DFT results

1. Ta5ScC5 (C2/m): r2SCAN bulk modulus B0 279 GPa
2. scheelite-type bismuth arsenate: r2SCAN bulk modulus B0 143 GPa
3. Ni8Gd7SbO16 (P-1): r2SCAN bulk modulus B0 110 GPa
4. Pb2Rh3Sb (Cmcm): r2SCAN bulk modulus B0 132 GPa